First-principles data

Q: What does r2SCAN give for Zn₂Mg₂SSe₃ [P3m1, #156]?
A: The cell length a is 4.050 Å, the cell length c is 13.31 Å, the mass density is 3.937 g/cm³, the mean NN distance is 2.459 Å, the minimum first-shell distance around S is 2.434 Å and the distance from S to its farthest first-shell neighbor is 2.456 Å.